First-principles data

MVS predicts that Ca3SnO5 (space group I4/mcm) has a directionally averaged hole effective mass (harmonic mean) of 2.014 m_e.
mBEEF predicts that theta-Al2O3 (+3.38% shear, axes [100] and [010]) has a directionally averaged hole effective mass (harmonic mean) of 4.538 m_e, an E(ε) − E(0) of 4.582 meV atom⁻¹ and a τ of 4.632 GPa.
GGA-PBEsol predicts that Au2HgSiS3Se (space group Cm) (remark: doubtful: the gap is so narrow that the bands may be inverted) has a directionally averaged hole effective mass (harmonic mean) of 0.351 m_e.
vdW-DF predicts that 3R-LaCuO2 (biaxially strained by +3% in the (11-20) plane) (remark: doubtful) has a directionally averaged hole effective mass (harmonic mean) of 2.794 m_e.
GGA-PBEsol predicts that CuBSSe (space group Cc) (biaxially strained by -0.8% in the (100) plane) has a directionally averaged hole effective mass (harmonic mean) of 0.348 m_e, a median photon energy of the optical transitions of 4.832 eV, an E(ε) − E(0) of 1.490 meV atom⁻¹ and an average in-plane stress (σ_xx + σ_yy)/2 (tensile > 0) of -1.905 GPa.
MS-B86bl predicts that Cs4Mg2Cd2Sb3As (space group Fmm2) (at a pressure of 0.5 GPa) has a directionally averaged hole effective mass (harmonic mean) of 0.410 m_e.
rVV10 gives C8H8OS2 (space group P-1) (remark: doubtful: the cell isn't fully relaxed) a directionally averaged hole effective mass (harmonic mean) of 5.538 m_e.
LDA gives ordered GaSe0.5S0.5 (space group P2_1/m) a directionally averaged hole effective mass (harmonic mean) of 0.272 m_e.